AcTiO₃ (I4/mcm) was studied in DFT-r2SCAN, where its energy of formation equals -3.51 eV/atom.